{"compound": "single Co impurity atom in densified SiO2 glass", "system": "net charge 0, mean of the cells", "method": "DD-PBE0 on r²SCAN geometries", "remark": "not checked against measurements; the glass is a bond-switching model; an electronic state is unsure", "diffusion barrier for 10 Å of travel starting at the global-minimum site [eV]": 2.33}
{"compound": "bixbyite In2O3", "system": "indium-site silver, charge +1, spin 1/2, on the In site with 6 O at a mean 2.18 Å, about Ci symmetry, nucleus: In with 6 O at 2.12 to 2.26 Å, 3.34 Å from the atom with the most spin, mean of 2 alike", "method": "PBEsol on HSE06 geometries", "C_Q(¹¹⁵In) [MHz]": 139, "Voronoi spin population of the atom [electrons]": 0.000}
{"compound": "amorphous Ga-Zn mixed oxide with a molar Ga-to-Zn ratio of 1:1", "system": "O atom (bonded to 2 Ga and 1 Zn; 3.11 Å from the defect) at an O vacancy (charge +2; the missing O was bonded to 2 Ga and 1 Zn; nearest metals Ga at 3.0 Å, Zn at 3.0 Å, Ga at 3.0 Å, Ga at 3.0 Å and Ga at 3.7 Å)", "method": "r2SCAN", "remark": "such values missed their lab check; a learned potential made the glass; includes a lasting rearrangement of the glass", "NQCC C_Q for ¹⁷O [MHz]": 5.05, "η_Q": 0.18}
{"compound": "Ge/Ti co-substituted Pca2₁ Hf0.5Zr0.5O2 (Ge on 3.12% of cation sites, Ti on 3.12% of cation sites)", "system": "cell relaxed to zero stress, single Hf15Zr15GeTiO64 SQS, all units switched together via the tetragonal structure", "method": "HSE06 on r²SCAN+rVV10 geometries", "computed bandgap (at the transition state) [eV]": 4.88}
{"compound": "amorphous In-Ga mixed oxide with a molar In-to-Ga ratio of 1:5", "system": "O atom (neighbours Ga at 1.83 Å (which has 4 O), Ga at 1.85 Å (3 O), Ga at 2.02 Å (5 O); 3.01 Å from the defect) at an O vacancy (charge +1; the missing O was bonded to 3 Ga; nearest metals Ga at 1.9 Å, Ga at 2.0 Å, Ga at 2.4 Å, Ga at 2.9 Å and In at 3.7 Å)", "method": "r2SCAN", "remark": "not checked against measurements; a learned potential made the glass; this form is never the stable one in HSE06", "¹⁷O a_iso [MHz]": -30.8, "smallest-magnitude principal value of the ¹⁷O hyperfine tensor [MHz]": -21.7, "¹⁷O hyperfine principal value (intermediate in magnitude) [MHz]": -22.0, "¹⁷O hyperfine principal value (largest in magnitude) [MHz]": -48.8}
{"compound": "SiHI2 adsorbed on the Si-terminated (10-12) face of NbSi2 after preadsorption of 7.8 CH3 species per nm²", "system": "1.53 nm² of surface per periodic cell", "method": "rev-vdW-DF2", "remark": "the surface itself rearranges; the layer rearranges into a higher form than its reference, and a lower one may exist; an adsorbate has partly split; may include a further rebuilding of the surface", "shortest I–Nb bond length between adsorbate and surface [Å]": 2.98, "minimum Si(ads)-Si(surf) bond distance [Å]": 2.41, "shortest Si–Nb bond length between adsorbate and surface [Å]": 2.61, "shortest H–Nb bond length between adsorbate and surface [Å]": 1.88, "longest I–Si bond in the adsorbed species [Å]": 2.98, "internal Si-H bond length of the adsorbate [Å]": 1.78}
{"compound": "ruthenium on the Ni sublattice at the Σ3 (111)[1-10] symmetric tilt grain boundary in NiAl with the CsCl structure", "system": "solute concentration per unit boundary area: 3.52 nm⁻²", "method": "r2SCAN", "minimum Ru-Al distance [Å]": 2.51, "minimum Ru-Ni distance [Å]": 2.78, "Bader partial charge on the Ru solute [e]": -2.86, "normal expansion relative to the clean grain boundary [Å]": 0.05}
{"compound": "reaction Ru(Me-amd)2(CO)2* → Ru(Me-amd)2(CO)* + CO* on Ru(0001) precovered with 23.9 B per nm²", "system": "1.59 nm² cell, Me-amd: N,N'-dimethylacetamidinate", "method": "rev-vdW-DF2", "remark": "this method missed its lab check on clean surfaces' barriers; the surface itself rearranges; the barrier may be too high, as the path starts above the reactants' lowest state; the search may have missed a lower arrangement of the layer", "barrier height from the adsorbed reactant to the transition state [eV]": 2.93}
{"compound": "polar orthorhombic ZrO2 with Ti substituting for 12.5% of the cations", "system": "ε = +2% (biaxial), (111) film, Zr28Ti4O64 SQS supercell, uniform P reversal along the tetragonal-mediated path", "method": "r²SCAN+rVV10", "remark": "this method missed its lab check; the polar phase is strongly distorted; real films switch at far lower fields", "ideal coercive field from the steepest point of the switching energy profile, forward [MV/cm]": 5.0, "intrinsic switching field from the maximum slope of the energy path, backward [MV/cm]": 5.3}
{"compound": "vanadium on In's site in free-standing monolayer InSe", "method": "HSE06", "remark": "such sites, shapes and spins missed their lab check", "M_tot (spin only, q = +1) [Bohr magnetons]": 3, "nearest-neighbor V–Se distance in charge state +1 [Å]": 2.44, "Bader charge of the V atom in charge state +1 [e]": 1.20, "M_tot (spin only, q = 0) [Bohr magnetons]": 2, "nearest-neighbor V–Se distance in charge state 0 [Å]": 2.45, "Bader charge of the V atom in charge state 0 [e]": 1.28}
{"compound": "diamond cubic Si", "system": "gold–lithium complex (Au_{Si}–Li_{i}), μ_tot(q = -1) = 1 μB, μ_tot(q = -2) = 0 μB", "method": "HISS", "remark": "such values missed their lab check", "full width at half maximum of the emission band at 0 K for hole capture at charge -2 [eV]": 0.11}
{"compound": "solid Eu(C4H14NSi2)3(thf)2 (C4H14NSi2 has SMILES C[SiH](C)[N-][SiH](C)C)", "system": "4 formula units per primitive cell of the P21/c molecular crystal", "method": "r²SCAN-D4//rev-vdW-DF2", "remark": "the same calculation in rev-vdW-DF2 missed its lab check on differences between like compounds", "electronic energy change on sublimation (no vibrational terms) [kJ mol⁻¹]": 149.1, "ΔH_subl at 298 K (est., static energy less 2RT) [kJ mol⁻¹]": 144.1, "D4 vdW part of the vibrationless sublimation energy [kJ mol⁻¹]": 107.4}
{"compound": "hydrogen loss from adsorbed CH3CH2OH (CH3CH2OH* → CH2CH2OH* + H*) on the Rh(111) slab carrying 1.9 preadsorbed C5H4Me groups per nm²", "system": "1.57 nm² of surface per periodic cell", "method": "rev-vdW-DF2", "remark": "this method missed its lab check on clean surfaces' barriers; any barrier to entering the layer is left out", "saddle-point energy with respect to the gaseous reactant [eV]": 0.10}
{"compound": "clean monoclinic ZrO2(001) surface", "system": "etch step Cl2(g) → Cl (on 1 O and 2 Zr) + Cl (on 1 Zr) (Cl2 breaking its Cl-Cl bond), computational cell spanning 1.07 nm² in the surface plane", "method": "r²SCAN+rVV10", "remark": "the molecule's bond ends only stretched, and its full parting wasn't followed; the surface is metastable, as it has a lower form", "μ_⊥(products adsorbed) − μ_⊥(initial surface) per cell, positive toward the vacuum [e Å]": -0.22}
{"compound": "anatase TiO2", "space_group": "I41/amd", "system": "Ni on Ti's site, net spin 0 μB at charge 0 and 1 μB at charge -1", "method": "HISS", "remark": "the same atoms are lower as another defect; such values missed their lab check", "relaxation energy in charge state 0, from the equilibrium geometry of charge state -1 [eV]": 1.03, "Huang–Rhys factor on the q = 0 potential energy surface, starting from the q = -1 structure": 16, "effective phonon energy at charge 0, 0/-1 configuration coordinate [meV]": 59, "relaxation energy in charge state -1, from the equilibrium geometry of charge state 0 [eV]": 1.10, "Huang–Rhys factor on the q = -1 potential energy surface, starting from the q = 0 structure": 17, "effective phonon energy at charge -1, 0/-1 configuration coordinate [meV]": 60}
{"compound": "6-layer WS2 with the layer registry AbA/BcB/CaC/BcB/AbA/BcB", "system": "site order: bottom to top, uppercase = anion", "method": "rev-vdW-DF2", "remark": "not checked against measurements", "V_2 − V_1 (mean electrostatic potential at each layer's atoms, layers numbered from the bottom) [mV]": -52.2, "V_3 − V_2 (mean electrostatic potential at each layer's atoms, layers numbered from the bottom) [mV]": -60.1, "V_4 − V_3 (mean electrostatic potential at each layer's atoms, layers numbered from the bottom) [mV]": 60.2, "V_5 − V_4 (mean electrostatic potential at each layer's atoms, layers numbered from the bottom) [mV]": 60.6, "V_6 − V_5 (mean electrostatic potential at each layer's atoms, layers numbered from the bottom) [mV]": -68.4}
{"compound": "ZnS", "space_group": "F-43m", "system": "interstitial lithium at an intrinsic stacking fault on the (111) plane, q = +1", "method": "PBEsol on r²SCAN geometries", "remark": "not checked against measurements", "minimum segregation energy over sites in the planar fault, for the side of the polar fault on which the defect has the lower energy, negative if bound to the fault [eV]": 0.000, "segregation energy (on the site near the fault that is lowest in r2SCAN, but not in this method, negative if bound, from the side of the polar fault on which the guest's energy is lower) [eV]": 0.014}
{"compound": "the reaction CF3C(O)CO* → CF3CO* + CO* on Ir(100)", "method": "r²SCAN+rVV10//rev-vdW-DF2", "remark": "the same calculation in rev-vdW-DF2 missed its lab check", "barrier height from the adsorbed reactant to the transition state [eV]": 0.19}
{"compound": "BN", "space_group": "F-43m", "system": "boron-site palladium", "method": "r²SCAN with HSE06 band edges", "remark": "less sure for a partly filled d or f shell; a charge may not be stable; an unsure finite-size correction; the host's gap may be too narrow", "ε(-2/-3) − E_v [eV]": 5.64, "E_c − ε(-2/-3) [eV]": 0.15}
{"compound": "amorphous multicomponent oxide with In, Ga and Zn cations in a mole ratio of 5:1:6", "system": "O atom (bonded to 1 In and 2 Zn at 1.88 to 2.12 Å), quenched sample no. 6, free of defects", "method": "r2SCAN", "remark": "such values missed their lab check; a learned potential made the glass", "NQCC C_Q for ¹⁷O [MHz]": 3.47, "η_Q": 0.55}
{"compound": "loss of one Cl atom from adsorbed MoOCl3 to the Mo(110) surface, leaving MoOCl2* and Cl*, at a CH3 precoverage of 7.1 per nm²", "system": "1.12 nm² of surface per periodic cell", "method": "rev-vdW-DF2", "remark": "this method missed its lab check on clean surfaces' barriers; the layer rearranges into a higher form than its reference, and a lower one may exist; the barrier may be too high, as the path starts above the reactants' lowest state; the saddle has no imaginary mode on a rigid slab; an earlier saddle may be higher", "barrier height from the adsorbed reactant to the transition state [eV]": 1.09}
{"compound": "4H-SiC", "system": "phosphorus–titanium complex (P_{Si}–Ti_{Si}), charge-state-specific ground-state geometry", "method": "HSE06", "remark": "not checked against measurements", "change in defect formation energy at -1.5% volumetric strain under hydrostatic deformation, charge state +1, Fermi level at the VBM [meV]": 54, "change in defect formation energy at +1.5% volumetric strain under hydrostatic deformation, charge state +1, Fermi level at the VBM [meV]": -53, "change in defect formation energy at -2% biaxial strain in the (001) plane for charge state +1, with the Fermi level at the VBM [meV]": 288, "change in defect formation energy at +2% biaxial strain in the (001) plane for charge state +1, with the Fermi level at the VBM [meV]": -142, "formation enthalpy change of the defect in charge state +1 with uniaxial loading along [100] to -1% strain, preferred orientation, Fermi energy at the valence-band edge [meV]": 95, "formation enthalpy change of the defect in charge state +1 with uniaxial loading along [100] to +1% strain, preferred orientation, Fermi energy at the valence-band edge [meV]": -31}
{"compound": "adsorbate-free wurtzite-structure ZnO(10-10)", "system": "ordered monolayer of the thiol C11H24S (R-SH → RS* + H*, R = undecyl, H* on a surface anion), 3.98 × 10¹⁴ molecules/cm², 2 per cell", "method": "rev-vdW-DF2", "remark": "this kind of calculation missed its lab check; such changes were mostly too negative", "coating-induced vacuum level shift without band bending [eV]": -0.80}
{"compound": "HfSiO4", "space_group": "I41/amd", "system": "hafnium-site manganese, charge +2, spin 5/2, about Cs symmetry, nucleus: Mn with 6 O at 1.85 to 2.07 Å, part of the defect and with the most spin", "method": "HSE06", "remark": "not checked against measurements", "nuclear quadrupole coupling constant of ⁵⁵Mn [MHz]": 23.4, "quadrupolar asymmetry parameter η_Q": 0.56}
{"compound": "α-Al2O3(0001) hydroxylated to 15.3 bridging OH/nm²", "system": "reaction O-H* + BF3 → O-BF2* + HF (first ligand exchange), calculated in a cell of 1.37 square nanometers", "method": "RPBE//r²SCAN+rVV10", "remark": "r2SCAN+rVV10 missed its lab check on barriers; a higher saddle may lie on the way", "reaction barrier with respect to the adsorbed initial state [eV]": 1.18, "saddle-point energy relative to the reactant asymptote [eV]": 0.59, "E_a,rev from an intermediate [eV]": 0.78, "overall energy barrier including desorption (largest rise from any state to a subsequent one) [eV]": 1.18}
{"compound": "amorphous Nb2O5", "system": "reaction Nb-O + HCl → Nb-Cl + H-O of one molecule with one Nb-O bond, lowest found in a search over such bonds", "method": "r²SCAN on r²SCAN+rVV10 geometries", "remark": "the same calculation in r2SCAN+rVV10 missed its lab check on reaction energies; a learned potential made the glass; the search is unsure in glasses with a metal; the attacked bond doesn't fully break", "overall reaction energy from the free gas molecule and guest-free glass to the product (negative if downhill) [eV]": -0.85}
{"compound": "Ga2O3 in the amorphous state", "system": "O atom (bonded to 3 Ga; 3.50 Å from the defect) at interstitial H (charge -1; as a hydroxyl; nearest metals Ga at 2.4 Å, Ga at 2.5 Å, Ga at 2.7 Å, Ga at 2.9 Å and Ga at 3.2 Å)", "method": "r2SCAN", "remark": "not checked against measurements; a learned potential made the glass; metals trap two of the electrons; includes a lasting rearrangement of the glass; without the cell's charged background, about 0.2 eV higher per unit of positive charge; with the core hole its sign may differ", "initial-state O 1s core-level binding energy shift relative to the O average in the defect-free film [eV]": 0.28, "initial-state O 1s core-level shift (CLS) from the same atom's binding energy in the pristine structure [eV]": -0.09}
{"compound": "one boron atom introduced into the amorphous TiSi structure", "system": "in one cell, at the most stable site, with nearby atoms Si 2.06, Si 2.08, Ti 2.19, Ti 2.26, Ti 2.27, Ti 2.37, Ti 2.38 Å away", "method": "r2SCAN", "remark": "a learned potential made the glass", "Bader charge on B [e]": -1.92, "approximate partial atomic volume of boron [Å^3]": 4.3, "maximum host-atom displacement (Ti atom) [Å]": 0.33}
{"compound": "amorphous In-Ga-Zn oxide (In:Ga:Zn = 1:3:2)", "system": "Zn atom (bonded to 4 O; 3.67 Å from the defect) at an O vacancy with one H 2.5 Å away (charge -1; as H on metal; the missing O was bonded to 2 In, 1 Ga and 1 Zn; the metals nearest to the vacant site are In at 1.8 Å, In at 1.9 Å, Ga at 2.3 Å, Zn at 2.5 Å and Zn at 3.7 Å)", "method": "r2SCAN", "remark": "not checked against measurements; a learned potential made the glass; metals trap two of the electrons, and in HSE06 such forms are almost never as stable as charge +1; without the cell's charged background, about 0.2 eV higher per unit of positive charge; with the core hole its sign may differ", "initial-state Zn 1s core-level binding energy shift relative to the Zn average in the defect-free film [eV]": -0.13, "initial-state Zn 1s core-level shift (CLS) from the same atom's binding energy in the pristine structure [eV]": -0.08}
{"compound": "CH3C(CH2)NC(CH2)NC(CH2)CH3 on the Al/Cu-terminated η2-CuAl(001) surface, with a the longest and b the shortest cell axis", "method": "optB88-vdW//rev-vdW-DF2", "remark": "the same calculation in rev-vdW-DF2 missed its lab check", "formation energy relative to CH4(g), NH3(g) and H2(g) [eV]": 6.54}
{"compound": "bare Cu2O(111)", "system": "C atom (bonded to O and 2 C; one of 2 alike) of intact adsorbed acetylacetone (enol), coverage 0.81 per nm²", "method": "r²SCAN ΔSCF on r²SCAN+rVV10 geometries", "remark": "its lab check passed, but had no case like this; another termination may be more stable; the surface is metastable, as it has a lower form; includes a rearrangement of the slab; less sure, as electrons probably drifted into a level that the hole pulls down", "E_B(C 1s) (adsorbate-free surface E_vac = 0, calibrated to one experimental line) [eV]": 291.59}
{"compound": "CdTe (F-43m) at a substitutional P doping level of 9.0×10²⁰ cm⁻³ (Te-site dopant fraction x = 6.25%)", "system": "periodic doping, neutral charge state, lattice vectors held at pristine r2SCAN+rVV10 values, SOC off", "method": "TASK on r²SCAN geometries", "remark": "not checked against measurements", "ratio of doped to pristine band group velocity at the Fermi level, with supercell folding corrected for": 0.99, "Fermi-surface spectral weight of the unfolded band [%]": 88, "proportion of the band's wavefunction weight on P sites at E = E_F [%]": 8.9, "projected weight of the undoped band on the atom to be replaced, at the Fermi surface [%]": 5.2}